Calculated properties

gaseous WOCl4(NHMe2), name: tetrachloro(dimethylamine)oxotungsten by binary-encounter-Bethe (BEB) theory on Hartree-Fock orbitals with an ωB97M-V threshold (remark: not checked against measurements; Hartree-Fock's electronic state may differ from DFT's) -> maximum of the total ionization cross section σ_ion(E) for electron collisions 24.0 Å², electron energy at the peak of the ionisation cross section 78 eV
clean (110) surface of molybdenum, inhibitor layer of aniline (bound by aniline → C6H6N* + ½ H2), in-plane cell area 1.54 nm², areal density of 0.7 molecules/nm² by r2SCAN+rVV10 -> A_vdW/A_surface, with A_vdW the area covered by the molecules' van der Waals spheres 0.25, largest pinhole diameter 8.3 angstrom, average elevation of the molecules' outermost atoms above the surface 2.9 angstrom
reaction Ru(cymene)(tmm)(g) + 28 H2O(g) → Ru(s) + 14 CO2(g) + 38 H2(g), cymene: p-cymene, tmm: trimethylenemethane by optB88-vdW//rev-vdW-DF2 (remark: this method missed its lab check, putting depositions too far uphill) -> ZPE-uncorrected reaction energy (electronic energies only) 11.89 eV, reaction free energy at 200 °C with each gas at 1 bar -6.62 eV, reaction free energy at 300 °C with each gas at 1 bar -9.07 eV, reaction free energy at 400 °C with each gas at 1 bar -11.63 eV
2H-stacked MoS2 (P63/mmc) in which phosphorus substitutes for 1% of the sulfur atoms (impurity density 3.7×10²⁰ cm⁻³), ordered uncharged dopants in a bulk layered crystal, r2SCAN+rVV10-optimized lattice of the undoped material, spin-orbit effects ignored by r2SCAN on r2SCAN+rVV10 geometries (remark: not checked against measurements) -> free-hole density normalized to the dopant density (p/N_dop) 1
the reaction SiF2I* → SiF2* + I* on Si-terminated C49-TiSi2(021) (axes a < c < b) by harmonic transition-state theory on rev-vdW-DF2 (remark: this method missed its lab check on barriers; the surface itself rearranges; an earlier saddle may be higher) -> log10 of the reverse rate constant in s⁻¹ at 300 °C, per site at unit coverages 5.8
isolated slab of 4 cation layers cleaved from bulk rutile GeO2 (P42/mnm) along the (100) plane, bare surfaces by r2SCAN on r2SCAN+rVV10 geometries (remark: not checked against measurements) -> surface energy σ (mean of both faces) 1.2 J m⁻², energy above the bulk P42/mnm rutile phase 471.5 meV per cation, absolute vacuum-level difference between the two surfaces 0.00 eV
gaseous LaI2, name: lanthanum diiodide by ωB97M-V without VV10//ωB97X-D3(BJ) -> μ 5.25 D
gaseous Lu(NEtMe)3 by PBE0-D3(BJ) -> R(Lu-N), central atom-ligand 2.116 angstrom, IAO partial charge of the central Lu atom 1.12 e, net atomic charge of the central lutetium atom by Bader partitioning 2.04 e
Ti (titanium) (P63/mmc), O bound to a monovacancy, equilibrated vacancies, P_O2 = 1 bar, provided no compound phase forms by r2SCAN+rVV10 on rescaled r2SCAN geometries (remark: not checked against measurements; a site further from the vacancy may bind it more; beyond the dilute limit, so only a formal value) -> log10 of the oxygen solubility (atoms per host atom) at 100 °C 46.2, log10 of the oxygen solubility (atoms per host atom) at 400 °C 23.9, log10 of the oxygen solubility (atoms per host atom) at 800 °C 13.6
Ga dangling-bond centre with two As and one O neighbours near the interface of Al2O3 and cation-terminated In0.5Ga0.5As(001), in the In0.5Ga0.5As layer, 0.3 Å from its lower cation-terminated (001) boundary with Al2O3 (interface 2) by DFT-HSE06 (remark: one site in one model) -> total spin magnetic moment (q = +1) 0.00 μ_B, Ga–O bond length, the shortest bond of the Ga atom, in charge state +1 1.803 angstrom, atomic charge of Ga in the intrinsic atomic orbital basis, charge state +1 0.62 e
amorphous SiO2 surface with 4.1 F atoms per nm², RuO4 adsorbed, 1.45 nm² supercell, gas pressure 10 Pa by transition-state theory on HSE06-D3(BJ)//r2SCAN+rVV10 (remark: not checked against measurements; one patch of a glass that a learned potential made; the slab has a lower form) -> log10 of the fractional coverage of physisorbed or chemisorbed intact molecules in equilibrium with the gas at 250 °C, not counting reactions -6.1
a-Ga-Zn-O (cation ratio Ga:Zn = 1:1), O atom (neighbours Ga at 1.84 Å (which has 3 O), Ga at 1.84 Å (4 O), Zn at 1.98 Å (4 O); 2.98 Å from the defect) at an O vacancy (charge +1; the missing O was bonded to 1 Ga and 2 Zn; nearest metals Ga at 1.7 Å, Zn at 2.0 Å, Zn at 2.1 Å, Zn at 2.9 Å and Zn at 3.8 Å) by DFT-r2SCAN (remark: a learned potential made the glass; this form is never the stable one in HSE06) -> s-orbital spin population in the atom's PAW sphere 0.006 electrons, p-orbital spin population in the atom's PAW sphere 0.055 electrons
transition state in the aqueous cleavage of the Ge-Si bond of GeHF2-SiH3 (a cluster model of SiGe) by HF, 3 further explicit waters, etchant at 1 mol/L, direct path with no adduct; at this point: Ge-F forms, Ge-Si breaks and 3 H transfers by B3LYP-D4/C-PCM -> Ge–Si(leaving group) distance 2.646 angstrom, imaginary frequency magnitude 1192 cm^-1, r(Ge–F, forming) 1.878 angstrom, angle between the incoming and leaving groups at the reaction center 82 degrees
a-InGaZnO4 at a low density of 5.24 g/cm³, O atom (bonded to 2 In, 1 Ga and 1 Zn at 1.87 to 2.27 Å), pristine, quenched model 4 by DFT-r2SCAN (remark: such values missed their lab check; a learned potential made the glass) -> oxygen-17 quadrupolar coupling C_Q -3.06 MHz, quadrupole asymmetry parameter η 0.44
elementary step CH4* + * → CH3* + H* on θ-CuAl2(001) with Al termination by rev-vdW-DF2 -> length of the breaking C-H bond in the transition state 1.48 angstrom, magnitude of the TS imaginary frequency with the slab atoms held fixed 1366 cm^-1, q_ads(TS), net Bader charge -0.83 e, ΔZPE‡ (forward) -0.14 eV
gaseous PdH(acac), name: (acetylacetonato)hydridopalladium by ωB97M-V//ωB97X-D3(BJ) -> Pd 4d AO contribution to the excess-electron MO (optimized anion) 43 %, H 1s AO contribution to the excess-electron MO (optimized anion) 21 %, Pd 5s AO contribution to the excess-electron MO (optimized anion) 16 %, O 2p AO contribution to the excess-electron MO (optimized anion) 8 %, excess-electron orbital weight outside the occupied free-atom shells (relaxed anion) 9 %, root-mean-square radius of the excess electron's orbital at the optimized anion geometry 1.8 angstrom